methyl-functionalized amorphous SiO2 (model of SiOCH) with 2.8 Si-CH3/nm² and 1.4 OH/nm², reaction PH3 → PH2* + H* (with the H going to the surface's O, opening one of the surface's Si-O bonds), supercell area of 1.45 nm² | rev-vdW-DF2//r2SCAN+rVV10 (remark: r2SCAN+rVV10 missed its lab check on barriers; a lower path may exist; one patch of a glass that a learned potential made; the slab may have a lower form) | E_a from the adsorbed state 2.81 eV | apparent barrier (transition state vs. separated reactants) 2.41 eV